orthorhombic NiCu2Al3 (Cmmm, orthorhombic) by r2SCAN meta-GGA => energy width ΔE of the hyperbolic window 0.00 eV, average interband ε₂ between 800 and 2500 nm 16